Calculated properties

formula; system; functional; remark; shortest bond length Al-O [Å]; longest bond length Al-O [Å]; bond length Al-Cl (to the adsorbate) [Å]
bare non-crystalline Al2O3; "surface Al atom (bonded to 3 O, and to Cl of the adsorbate; 0.2 Å below the adsorbate-free surface's top heavy atom) beside intact adsorbed SiMe3Cl, coverage 0.90 per nm²"; r²SCAN+rVV10; "one small patch, and a learned potential made the glass; at best metastable, as a reacted form is lower"; 1.68; 1.79; 2.43